First-principles data

crystal & space group & theory & result \\
\hline
Al5InN6 & P-3m1 & GW (G₀W₀@PBEsol) & calculated band gap 4.45 eV \\
Ag & Cmcm & PBEsol & density of states within about 0.2 eV of the Fermi level 0.250 states/eV per atom; mean Fermi velocity 12.81 10⁵ m/s \\